Calculated properties

Crystal & Case & Theory & Smallest-magnitude principal value of the ¹⁷O hyperfine tensor [MHz] & ¹⁷O A-tensor eigenvalue of intermediate magnitude [MHz] & ¹⁷O HFC principal value A$_{ii}$ (greatest in magnitude) [MHz] & Core correction A$_{1c}$ to the ¹⁷O Fermi-contact hyperfine coupling [MHz] \\
\hline
baddeleyite-type HfO$_2$ & Si-W pair (Si$_\text{Hf}$–W$_\text{Hf}$), charge +1, spin 1/2, about C1 symmetry, nucleus: O with 1 W at 1.91 Å and 2 Hf at 2.23 to 2.28 Å, 1.91 Å from the atom with the most spin & HSE06 & 4.14 & -8.99 & 10.1 & 0.67 \\